Simulation summary

Within DFT (r2SCAN), the (001) surface of HfB12 (Fm-3m) (3.7 Å film) is found to have a DOS within ~0.2 eV of E_F of 0.435 states/eV per atom. A neutral native hafnium interstitial (Hf_i) in ordered Hf0.5Zr0.5SnS4 (C2/m, No. 12) (24-atom host supercell, chemical potentials taken from the elemental phases) was studied in DFT (PBEsol) (remark: doubtful: a label or description may not fit the structure that was computed), where its defect formation energy equals -3.89 eV.